Calculated properties

## 4H-silicon carbide (P63mc, No. 186), Li substituting for C, 4H, C k site, -1 charge state, off-center Li, resembling a vacancy–interstitial pair, free-carrier scattering neglected, defect concentration 1×10²⁰ cm⁻³
HSE06 (partly with r2SCAN force constants) + T-matrix and Boltzmann transport results
remark: the same calculation in r2SCAN missed its lab check on dopants that give free carriers; from a small supercell, whose images affect the defect strongly
mean phonon-defect scattering rate from the mass change alone (2 THz): 0.0023 ns⁻¹
mean phonon-defect scattering rate from the mass change alone (3 THz): 0.011 ns⁻¹
mean phonon-defect scattering rate from the mass change alone (4 THz): 0.036 ns⁻¹
mean phonon-defect scattering rate from the mass change alone (6 THz): 0.19 ns⁻¹
mean phonon-defect scattering rate from the mass change alone (8 THz): 0.74 ns⁻¹
mean phonon-defect scattering rate from the mass change alone (12 THz): 1.4 ns⁻¹

## (10-10) surface of wurtzite ZnO with 1.5 HCl per nm² adsorbed on the bare surface, lateral cell area of 1.34 nm²
r2SCAN+rVV10 results
remark: from a provisional projection
mean ICOHP of the intact back bonds to Zn before the modification (surface O bonded to 1 H of the added atoms): -2.56 eV
mean ICOHP of the intact back bonds to Zn after the modification (surface O bonded to 1 H of the added atoms): -1.73 eV

## CH3CCHC(CH2)O/NiSi(111) with mixed Ni/Si termination
optB88-vdW//rev-vdW-DF2 results
remark: the same calculation in rev-vdW-DF2 missed its lab check
formation energy (against CH4(g), H2O(g) and H2(g)): 3.96 eV

## hexafluoroacetylacetone (enol) adsorbed on fluorinated monoclinic HfO2(001), with 7.6 bridging F per nm², coverage 0.95 per nm², intact
rev-vdW-DF2//r2SCAN+rVV10 results
remark: not checked against measurements; one of several forms of this termination; the surface is metastable, as it has a lower form; at best metastable, as a reacted form is lower in r2SCAN+rVV10
adsorption energy (negative if bound): -0.80 eV

## polar orthorhombic (Pca21) ZrO2 with Ca on 3.12% of the cation sites and compensating vacancies on 1.56% of the O sites, (001) film at -2% biaxial strain, one quasi-random Zr31CaO63 cell, uniform polarization reversal with oxygen crossing the cation planes, through Pbcm
HSE06 on r2SCAN+rVV10 geometries results
theoretical band gap (at the transition state): 4.67 eV

## fluorinated α-Al2O3(0001) with 15.3×10¹⁴ F/cm², reaction Al(CH3)2* + F* → Al vacancy + AlF(CH3)2(g) at a top Al atom (originally bonded to 3 O and 3 F), lateral cell area of 1.37 nm²
ωB97M-V//r2SCAN+rVV10 results
remark: not checked against measurements
desorption energy of the etch product: 2.25 eV

## CrO3Cl⁻ (aq), four-coordinate tetrahedral, total spin 0
B3LYP-D4/C-PCM with no outer waters results
bond length from Cr to Cl: 2.203 Å
bond length from Cr to oxo: 1.596 Å

## Gd-substituted polar orthorhombic Hf0.25Zr0.75O2 with Gd on 12.5% of cation sites and 3.12% of the O sites vacant to compensate it, cell and ions relaxed to zero stress, single Zr21Hf7Gd4O62 SQS cell
r²SCAN results
remark: not checked against measurements; the polar phase is strongly distorted; a more distorted form of the stress-free polar phase is lower
lattice constant a: 5.271 Å
lattice constant b: 5.136 Å
lattice constant c: 5.141 Å

## alpha-cristobalite SiO2 (101) surface carrying 4.9 × 10¹⁴ single silanols/cm², band of the C-H stretch of CH bonded to two C and Ru (4 modes per cell) at the reacting site after the step O-H* + Ru(EtCp)(dmpd) → O-Ru(EtCp)* + Hdmpd (dmpd = 2,4-dimethylpentadienyl), lateral cell size 1.6 nm²
r2SCAN+rVV10 results
remark: such values missed their lab check in r2SCAN+rVV10; the product may have lower forms
harmonic wavenumber (intensity-weighted mean): 3201 cm-1
anharmonic wavenumber (Morse estimate): 3074 cm-1
harmonic wavenumber with D in place of H: 2369 cm-1

## non-crystalline Ga2O3, O atom (bonded to 3 Ga; 2.89 Å from the defect) at an O vacancy holding two H (charge +2; as one H on metal and a hydroxyl; the missing O was bonded to 3 Ga; nearest metals Ga at 1.8 Å, Ga at 1.9 Å, Ga at 2.2 Å, Ga at 2.8 Å and Ga at 2.9 Å)
LAK on r2SCAN geometries results
remark: such values missed their lab check; a learned potential made the glass
quadrupole coupling C_Q of ¹⁷O: 5.14 MHz

## gaseous PCl3, name: phosphorus trichloride
PBE0-D3(BJ)//ωB97X-D3(BJ) results
remark: not checked against measurements
adiabatic ionization energy: 9.60 eV
adiabatic electron affinity: 1.38 eV
anion vertical detachment energy: 3.77 eV

## TiO2 (rutile, 16 f.u.) with Sc-for-Ti substitution (×3) and interstitial Sc (×1), configuration: lowest energy found, geometry: stress-free, space group: P1, axes: ideal rutile with a ≤ b, single domain, 0 K, fixed strain
DFT-LDA results
remark: the same calculation in r2SCAN+rVV10 missed its lab check; the rutile cell can't hold a distortion that may lower it; undoped rutile TiO2 comes out much too soft
lowest principal static permittivity: 32.2
middle principal static permittivity: 53.7
highest principal static permittivity: 66.5